We ran HSE06 on interstitial Ru in α-GeTe in R3m (remark: a lower state may be missing; a charge may not be stable; a further charge may be stable; this method missed its lab check) and found that its lowest stable charge is -2 e. We ran DD-RSH-CAM on Sn on Ga's site in CuAu-ordered GaAlAs2 in P-4m2 (an ordered alloy) (remark: a lower state may be missing; a charge may not be stable; a further charge may be stable; this method missed its lab check) and found that its lowest stable charge is -1 e. We ran r2SCAN with HSE06 band edges on W on Zr's site in HfZrO4 in P-1 (an ordered alloy) (remark: a charge may not be stable; the carriers may be the host's own) and found that its lowest stable charge is -2 e. When interstitial P in trigonal Te in P3121 is calculated with r2SCAN+rVV10 with HSE06 band edges (remark: a lower state may be missing; a further charge may be stable; this method missed its lab check), the lowest stable charge is -1 e. When Ir_{Si} in quartz (silica) in P3₂21, no. 154 is calculated with r2SCAN with HSE06 band edges (remark: a further charge may be stable), the lowest stable charge is -4 e. We ran DD-RSH-CAM on Tiᵢ in α-alumina in R-3c, no. 167 (remark: a lower state may be missing; a further charge may be stable; this method missed its lab check) and found that its lowest stable charge is 0.00 e. We ran DD-RSH-CAM on Rh on W's site in 2H-WS2 in P63/mmc (remark: a charge may not be stable; a lower state may be missing) and found that its lowest stable charge is -2 e. When Ta_{Si} in α-silicon nitride (on the 6c site with 4 N neighbours at a mean 1.74 Å) is calculated with DD-RSH-CAM (remark: a charge may not be stable; the carriers may be the host's own; this method missed its lab check), the lowest stable charge is -5 e. When Ruᵢ in c-boron phosphide is calculated with DD-RSH-CAM (remark: a lower state may be missing; this method missed its lab check), the lowest stable charge is -1 e. We ran HSE06 on Na_{Mo} in molybdenite (molybdenum disulfide) in P6₃/mmc, no. 194 (remark: a lower state may be missing) and found that its lowest stable charge is -2 e. When Sn on Te's site in 2H-MoTe2 in P63/mmc is calculated with HSE06 (remark: a charge may not be stable), the lowest stable charge is -2 e. When Moᵢ in zinc-blende aluminum antimonide is calculated with HSE06 (remark: a lower state may be missing; this method missed its lab check), the lowest stable charge is 0.00 e. We ran HSE06 on Pᵢ in tetragonal barium titanate (remark: the perfect host is probably unstable at 0 K; a lower state may be missing; a charge may not be stable; a further charge may be stable; this method missed its lab check) and found that its lowest stable charge is -1 e. When Coᵢ in β-silicon carbide is calculated with HSE06 (remark: a lower state may be missing; this method missed its lab check), the lowest stable charge is -1 e. When Nb_{Sn} in alpha-tin monoxide in P4/nmm, no. 129 is calculated with DD-RSH-CAM (remark: this method missed its lab check), the lowest stable charge is 0.00 e. When Feᵢ in zinc-blende indium antimonide in F-43m, no. 216 is calculated with r2SCAN+rVV10 with HSE06 band edges (remark: a lower state may be missing; a further charge may be stable; this method missed its lab check), the lowest stable charge is 0.00 e.